α-cristobalite SiO2(101) surface with 4.9 single silanol groups/nm², reaction O-H* + Ge2H6 → O-GeH3* + GeH4 (first ligand exchange; GeH3 = germyl), calculated in a cell of 1.63 square nanometers by r2SCAN+rVV10 => length of the new Ge-O bond in the product 1.80 Å
(2×1)-reconstructed Ge(100) surface with each dimer atom capped by a single Br, etch step (*Ge)2(*GeBr)GeBr + MeOH(g) → (*Ge)2(*GeBr)Ge(OCH3) + HBr(g) (MeOH replacing Br), computational cell spanning 1.28 nm² in the surface plane by r2SCAN+rVV10 => length of the new Ge-O bond in the product 1.77 Å